First-principles data

(100)-oriented Cd4ZnS3Se2 surface (No. 44), slab thickness = 8.2 Å
functional: r²SCAN
remark: doubtful: it includes the strain energy of another functional's geometry
surface energy: 0.4 J/m2